At the HSE06 level, Rh₁₀SnGe₅ (space group Pm) (biaxially strained by +3% in the (001) plane) shows a D(E) averaged from about 0.4 eV below to about 0.4 eV above EF of 0.389 states/eV per atom.
At the vdW-DF-cx level, cubic perovskite BaNbO3 (space group Pm-3m) (at 12 GPa) shows a D(E) averaged from about 0.2 eV below to about 0.2 eV above EF of 0.227 states/eV per atom.
According to MACE-MPA-0 (machine-learned potential), NbMo11 (space group Immm) has a compression modulus of 308 GPa.
At the r²SCAN+SOC level, SrPdAgAsSb (space group P4/nmm) shows a mean atomic volume of 23.1 Å³/atom.
At the HSE06 level, Sn₃Ge₄Si₃ (space group Imm2) shows a heat of formation of 0.10 eV atom⁻¹.
According to PET-OMat-S (machine-learned potential), NiAgSn₈ (space group C222) has a mean atomic volume of 25.1 Å³/atom.
At the HSE06 level, MgCd2Zn4Te7 (space group R3m) (-0.75% biaxial strain in the (0001) plane) shows a calculated direct gap Eg,dir of 1.768 eV.
According to PBEsol, La₂Cu₂AlInGa₄ (space group Pmm2) has a heat of formation of -0.54 eV atom⁻¹.
At the PBEsol level, Ba2WMoO6 (space group Fm-3m) (at 10 GPa) shows a calculated energy gap of 0.00 eV.
At the PET-OMat-S (machine-learned potential) level, Ta₂Ir₅Mn (space group Amm2) shows a heat of formation of -0.59 eV atom⁻¹.
At the PBEsol level, Ti2NiAl3 (space group Cmmm) (on the lattice of Ti2PtAl3) shows a D(E) averaged from about 0.2 eV below to about 0.2 eV above EF of 0.799 states/eV per atom.
According to PBEsol+D3(BJ), InGeS₃ (space group P3̄1m) has a mean atomic volume of 21.2 Å³/atom.